Formula & Case & Functional & Remark & ⁷¹Ga quadrupolar coupling constant C_Q [MHz] & EFG asymmetry parameter η \\
\hline
a-InGaZnO4 at a low density of 5.53 g/cm³ & Ga atom (bonded to 4 O; 3.96 Å from the defect) at interstitial H (charge +1; as a hydroxyl; nearest metals In at 2.7 Å, In at 2.7 Å, Ga at 2.9 Å, In at 3.6 Å and Ga at 4.0 Å) & r²SCAN & such values missed their lab check; a learned potential made the glass; the sign means little, as η is near 1 & 18.2 & 0.92 \\